Mn2NiAl3 [P4/mmm, No. 123] by PBEsol → second-order elastic constant C13 125.9 GPa, second-order elastic constant C33 160.9 GPa, second-order elastic constant C44 137.2 GPa, largest on-site spin moment 2.162 μ_B, Poisson's ratio (Voigt–Reuss–Hill average) 0.259, polycrystalline longitudinal elastic wave velocity vl 6.900 km s⁻¹
Ba4SbTe2Br [I4/mmm, No. 139] by PBEsol → second-order elastic constant C13 8.09 GPa, second-order elastic constant C33 61.51 GPa, second-order elastic constant C44 9.95 GPa, Poisson's ratio (Voigt–Reuss–Hill average) 0.262, polycrystalline longitudinal elastic wave velocity vl 3.157 km s⁻¹, polycrystalline transverse sound velocity 1.793 km s⁻¹
CdAlSbSe [R3m] by optB88-vdW → second-order elastic constant C13 27.62 GPa, second-order elastic constant C33 90.10 GPa, second-order elastic constant C44 18.22 GPa, Poisson's ratio (Voigt–Reuss–Hill average) 0.300, polycrystalline longitudinal elastic wave velocity vl 3.997 km s⁻¹, polycrystalline transverse sound velocity 2.138 km s⁻¹
ordered MgSe0.5Te0.5 [R-3m, No. 166] by PBEsol → second-order elastic constant C13 32.96 GPa, second-order elastic constant C33 104.3 GPa, second-order elastic constant C44 39.04 GPa, Poisson's ratio (Voigt–Reuss–Hill average) 0.228, polycrystalline longitudinal elastic wave velocity vl 4.810 km s⁻¹, polycrystalline transverse sound velocity 2.854 km s⁻¹
Ca2PbS3 [P-3m1] by PBEsol → second-order elastic constant C13 43.43 GPa, second-order elastic constant C33 102.0 GPa, second-order elastic constant C44 49.38 GPa, Poisson's ratio (Voigt–Reuss–Hill average) 0.246, polycrystalline longitudinal elastic wave velocity vl 4.955 km s⁻¹, polycrystalline transverse sound velocity 2.875 km s⁻¹
MgZrNi2 [P4/mmm, No. 123] by HSE06 → second-order elastic constant C13 53.37 GPa, second-order elastic constant C33 136.3 GPa, second-order elastic constant C44 39.48 GPa, Poisson's ratio (Voigt–Reuss–Hill average) 0.291, polycrystalline longitudinal elastic wave velocity vl 4.935 km s⁻¹, polycrystalline transverse sound velocity 2.680 km s⁻¹
B3GaN4 [P3m1, No. 156] by PBEsol → second-order elastic constant C13 95.95 GPa, second-order elastic constant C33 875.5 GPa, second-order elastic constant C44 188.0 GPa, Poisson's ratio (Voigt–Reuss–Hill average) 0.194, empirical Vickers hardness estimate 35.21 GPa, polycrystalline longitudinal elastic wave velocity vl 11.56 km s⁻¹
SrAc2S2H4 [I4/mmm, No. 139] by PBEsol+D3(BJ)+SOC → second-order elastic constant C13 40.64 GPa, second-order elastic constant C33 82.26 GPa, second-order elastic constant C44 41.85 GPa, Poisson's ratio (Voigt–Reuss–Hill average) 0.236, polycrystalline longitudinal elastic wave velocity vl 4.430 km s⁻¹, polycrystalline transverse sound velocity 2.603 km s⁻¹
LiCa2PO [P4/mmm, No. 123] by PBEsol → second-order elastic constant C13 29.70 GPa, second-order elastic constant C33 130.3 GPa, second-order elastic constant C44 53.29 GPa, Poisson's ratio (Voigt–Reuss–Hill average) 0.186, polycrystalline longitudinal elastic wave velocity vl 7.479 km s⁻¹, polycrystalline transverse sound velocity 4.645 km s⁻¹
MgMnSn [P4/nmm, No. 129] by PBEsol → second-order elastic constant C13 32.70 GPa, second-order elastic constant C33 135.2 GPa, second-order elastic constant C44 14.47 GPa, largest on-site spin moment 2.557 μ_B, Poisson's ratio (Voigt–Reuss–Hill average) 0.289, polycrystalline longitudinal elastic wave velocity vl 4.162 km s⁻¹
Y2ScZn [P4mm] by PBEsol → second-order elastic constant C13 40.28 GPa, second-order elastic constant C33 74.03 GPa, second-order elastic constant C44 38.01 GPa, ħω_p (directional average) 2.692 eV, ab-plane unscreened plasma frequency 2.979 eV, ħω_p,c 1.996 eV
Mg3Cd2HgS6 [P3m1] by PBEsol → second-order elastic constant C13 43.57 GPa, second-order elastic constant C33 86.79 GPa, second-order elastic constant C44 15.34 GPa, Poisson's ratio (Voigt–Reuss–Hill average) 0.368, polycrystalline longitudinal elastic wave velocity vl 4.502 km s⁻¹, polycrystalline transverse sound velocity 2.056 km s⁻¹
VPd [P4/mmm, No. 123] by PBEsol → second-order elastic constant C13 154.8 GPa, second-order elastic constant C33 358.1 GPa, second-order elastic constant C44 135.9 GPa, ħω_p (directional average) 5.641 eV, ab-plane unscreened plasma frequency 5.659 eV, ħω_p,c 5.604 eV
Mn2PtGe [P4/mmm, No. 123] by HSE12 → second-order elastic constant C13 103.1 GPa, second-order elastic constant C33 178.8 GPa, second-order elastic constant C44 63.45 GPa, largest on-site spin moment 4.391 μ_B, Poisson's ratio (Voigt–Reuss–Hill average) 0.319, polycrystalline longitudinal elastic wave velocity vl 4.165 km s⁻¹
Ca3AsBrCl2 [P4/mmm, No. 123] by vdW-DF2 → second-order elastic constant C13 14.58 GPa, second-order elastic constant C33 88.86 GPa, second-order elastic constant C44 19.63 GPa, Poisson's ratio (Voigt–Reuss–Hill average) 0.232, polycrystalline longitudinal elastic wave velocity vl 5.026 km s⁻¹, polycrystalline transverse sound velocity 2.969 km s⁻¹
ordered Mg0.5Zn0.5Y [P4/mmm, No. 123] by HSE06 → second-order elastic constant C13 46.34 GPa, second-order elastic constant C33 52.92 GPa, second-order elastic constant C44 51.03 GPa, Poisson's ratio (Voigt–Reuss–Hill average) 0.303, polycrystalline longitudinal elastic wave velocity vl 4.262 km s⁻¹, polycrystalline transverse sound velocity 2.266 km s⁻¹
CdSnSe [P3m1, No. 156] by HSE06 → second-order elastic constant C13 34.92 GPa, second-order elastic constant C33 68.22 GPa, second-order elastic constant C44 24.99 GPa, Poisson's ratio (Voigt–Reuss–Hill average) 0.310, polycrystalline longitudinal elastic wave velocity vl 3.128 km s⁻¹, polycrystalline transverse sound velocity 1.642 km s⁻¹
Zn4SeTe3 [P3m1] by PBEsol → second-order elastic constant C13 29.62 GPa, second-order elastic constant C33 104.4 GPa, second-order elastic constant C44 20.04 GPa, Poisson's ratio (Voigt–Reuss–Hill average) 0.301, polycrystalline longitudinal elastic wave velocity vl 3.875 km s⁻¹, polycrystalline transverse sound velocity 2.069 km s⁻¹
MgYPt2 [P4/mmm, No. 123] by HSE06 → second-order elastic constant C13 85.90 GPa, second-order elastic constant C33 205.3 GPa, second-order elastic constant C44 42.50 GPa, Poisson's ratio (Voigt–Reuss–Hill average) 0.334, polycrystalline longitudinal elastic wave velocity vl 4.011 km s⁻¹, polycrystalline transverse sound velocity 2.004 km s⁻¹
CsKLi2Se2 [P4mm] by PBEsol → second-order elastic constant C13 13.15 GPa, second-order elastic constant C33 22.22 GPa, second-order elastic constant C44 8.38 GPa, Poisson's ratio (Voigt–Reuss–Hill average) 0.250, polycrystalline longitudinal elastic wave velocity vl 3.127 km s⁻¹, polycrystalline transverse sound velocity 1.806 km s⁻¹
CsRbLi2S2 [P4mm, No. 99] by SG4 → second-order elastic constant C13 13.96 GPa, second-order elastic constant C33 25.29 GPa, second-order elastic constant C44 12.72 GPa, Poisson's ratio (Voigt–Reuss–Hill average) 0.219, polycrystalline longitudinal elastic wave velocity vl 3.486 km s⁻¹, polycrystalline transverse sound velocity 2.092 km s⁻¹
MoMnAl [I4mm] by HSE06 → second-order elastic constant C13 150.4 GPa, second-order elastic constant C33 312.4 GPa, second-order elastic constant C44 123.1 GPa, Poisson's ratio (Voigt–Reuss–Hill average) 0.253, polycrystalline longitudinal elastic wave velocity vl 7.141 km s⁻¹, polycrystalline transverse sound velocity 4.104 km s⁻¹
LiYS2 [P-3m1, No. 164] by SOGGA → second-order elastic constant C13 9.67 GPa, second-order elastic constant C33 96.01 GPa, second-order elastic constant C44 18.27 GPa, Poisson's ratio (Voigt–Reuss–Hill average) 0.241, polycrystalline longitudinal elastic wave velocity vl 5.146 km s⁻¹, polycrystalline transverse sound velocity 3.006 km s⁻¹
CuAu-type CuInS2 by r²SCAN → second-order elastic constant C13 62.17 GPa, second-order elastic constant C33 92.92 GPa, second-order elastic constant C44 37.26 GPa, Poisson's ratio (Voigt–Reuss–Hill average) 0.336, polycrystalline longitudinal elastic wave velocity vl 4.832 km s⁻¹, polycrystalline transverse sound velocity 2.403 km s⁻¹